First-principles data

- interstitial O near the interface of amorphous Al2O3 on amorphous InGaZnO4, 0.8 Å into the amorphous InGaZnO4 from interface 1, bonded to 1 O at charge +2, bonded to 1 Al + 1 Ga + 1 Zn at charge -2: HSE (remark: one site in one model; includes a wider rearrangement of the stack; the defect moves or rebonds away from this site; not converged with the cell's size; this method missed its lab check; includes rebonding) ΔQ (+1/-2) 36.1 amu^½ Å
- N2 O1 Si2 (Cmc21, no. 36), missing nitrogen atom (v_N), spin magnetic moments of 0 and 1 μB in charge states +1 and 0, respectively: DD-r²SCAN (remark: the same atoms are lower as another defect) ΔQ (+1/0) 3.12 amu^½ Å, max. atomic displacement, +1/0 0.38 Å
- interstitial H near the interface of nitrided SiO2 on 4H-SiC(11-20), within amorphous SiO2, 3.8 Å off interface 2, attached to 1 N in charge state q = +1, to 1 Si in charge state q = -1: HSE (remark: one site in one model; its depth differs with its charge; this method missed its lab check; includes rebonding) ΔQ (+1/-1) 6.5 amu^½ Å
- a-Al2O3/a-SiO2 interface with a nearby oxygen vacancy, 0.1 Å deep in the a-SiO2 layer measured from interface 2, bonded to 1 Al and 1 Si: HSE (remark: one site in one model; a nearby site is lower; a lower state of another sort isn't counted; includes a wider rearrangement of the stack; not converged with the cell's size; this method missed its lab check; includes rebonding) ΔQ (+2/0) 23.3 amu^½ Å